## 3C-SiC:Sb (F-43m, [Sb] = 1.5×10²¹ cm⁻³, 3.12% of Si sites), periodic array of neutral dopants, at the undoped r2SCAN lattice, no spin-orbit coupling
r2SCAN results
remark: the same calculation in HSE06 missed its lab check
optical effective mass (undoped host with as many electrons in rigid bands): 0.372 m_e
unscreened plasma energy (undoped host with as many electrons in rigid bands): 2.37 eV

## 2H-MoSe₂ (P63/mmc) with 12.5% of the Mo atoms replaced by Nb (2.0×10²¹ cm⁻³), bulk layered crystal, periodic array of neutral dopants, at the undoped r2SCAN+rVV10 lattice, no spin-orbit coupling
HSE06 on r²SCAN+rVV10 geometries results
remark: this method missed its lab check
optical effective mass (undoped host with as many holes in rigid bands): 0.971 m_e
unscreened plasma energy (undoped host with as many holes in rigid bands): 1.69 eV

## SiGe (F-43m) with Al on 1.56% of the Si sites (3.7×10²⁰ cm⁻³), ordered alloy, periodic array of neutral dopants, at the undoped r2SCAN lattice, no spin-orbit coupling
TASK on r²SCAN geometries results
remark: the same calculation in HSE06 missed its lab check
optical effective mass (undoped host with as many holes in rigid bands): 0.273 m_e
unscreened plasma energy (undoped host with as many holes in rigid bands): 1.36 eV

## 2H-WS2 (P63/mmc) with V on 12.5% of the W sites (2.3×10²¹ cm⁻³), bulk layered crystal, periodic array of neutral dopants, at the undoped r2SCAN+rVV10 lattice, no spin-orbit coupling
HSE06 on r²SCAN+rVV10 geometries results
remark: this method missed its lab check
optical effective mass (undoped host with as many holes in rigid bands): 0.779 m_e
unscreened plasma energy (undoped host with as many holes in rigid bands): 2.02 eV

## SiGe (F-43m) with P on 6.25% of the Ge sites (1.5×10²¹ cm⁻³), ordered alloy, periodic array of neutral dopants, at the undoped r2SCAN lattice, no spin-orbit coupling
LAK on r²SCAN geometries results
remark: the same calculation in HSE06 missed its lab check
optical effective mass (undoped host with as many electrons in rigid bands): 0.406 m_e
unscreened plasma energy (undoped host with as many electrons in rigid bands): 2.23 eV

## Ga-doped Si₃Ge (P-4m2, 2.08% of Si sites substituted, 7.5×10²⁰ cm⁻³), ordered alloy, periodic array of neutral dopants, site beside 2 Si and 2 Ge, at the undoped r2SCAN lattice, site symmetry mm2, no spin-orbit coupling
r2SCAN results
remark: the same calculation in HSE06 missed its lab check; another form is close in energy, and other methods may prefer it
optical effective mass (undoped host with as many holes in rigid bands): 0.344 m_e
unscreened plasma energy (undoped host with as many holes in rigid bands): 1.74 eV

## P-doped SiGe (F-43m, 3.7×10²⁰ cm⁻³, 1.56% of Ge sites substituted), ordered alloy, periodic array of neutral dopants, at the undoped r2SCAN lattice, no spin-orbit coupling
LAK on r²SCAN geometries results
remark: the same calculation in HSE06 missed its lab check
optical effective mass (undoped host with as many electrons in rigid bands): 0.338 m_e
unscreened plasma energy (undoped host with as many electrons in rigid bands): 1.22 eV

## Al-doped SiGe (F-43m, 2.2×10²⁰ cm⁻³, 0.926% of Si sites substituted), ordered alloy, periodic array of neutral dopants, at the undoped r2SCAN lattice, no spin-orbit coupling
TASK on r²SCAN geometries results
remark: the same calculation in HSE06 missed its lab check
optical effective mass (undoped host with as many holes in rigid bands): 0.264 m_e
unscreened plasma energy (undoped host with as many holes in rigid bands): 1.07 eV

## 3C-SiC:Te (F-43m, [Te] = 1.8×10²¹ cm⁻³, 3.7% of C sites), periodic array of neutral dopants, at the undoped r2SCAN lattice, no spin-orbit coupling
HSE06 on r²SCAN geometries results
remark: this method missed its lab check
optical effective mass (undoped host with as many electrons in rigid bands): 0.413 m_e
unscreened plasma energy (undoped host with as many electrons in rigid bands): 3.46 eV

## Si3Ge (P-4m2) with P on 0.694% of the Si sites (2.5×10²⁰ cm⁻³), ordered alloy, periodic array of neutral dopants, site beside 4 Si, at the undoped r2SCAN lattice, site symmetry -42m, no spin-orbit coupling
TASK on r²SCAN geometries results
remark: the same calculation in HSE06 missed its lab check; another form is close in energy, and other methods may prefer it
optical effective mass (undoped host with as many electrons in rigid bands): 0.448 m_e
unscreened plasma energy (undoped host with as many electrons in rigid bands): 0.880 eV

## P63mc 4H-SiC with 0.781% substitution of Si by B (3.8×10²⁰ cm⁻³), periodic array of neutral dopants, site beside 4 C (hexagonal), at the undoped r2SCAN lattice, site symmetry 3m, no spin-orbit coupling
LAK on r²SCAN geometries results
remark: the same calculation in HSE06 missed its lab check; another form is close in energy, and other methods may prefer it
optical effective mass (undoped host with as many holes in rigid bands): 1.17 m_e
unscreened plasma energy (undoped host with as many holes in rigid bands): 0.666 eV

## 4H polytype of SiC (P6₃mc) with antimony substituted for 2.78% of its silicon atoms (1.3×10²¹ dopants per cm³), periodic array of neutral dopants, site beside 4 C (quasi-cubic), at the undoped r2SCAN lattice, site symmetry 3m, no spin-orbit coupling
TASK on r²SCAN geometries results
remark: the same calculation in HSE06 missed its lab check; another form is close in energy, and other methods may prefer it
optical effective mass (undoped host with as many electrons in rigid bands): 0.428 m_e
unscreened plasma energy (undoped host with as many electrons in rigid bands): 2.08 eV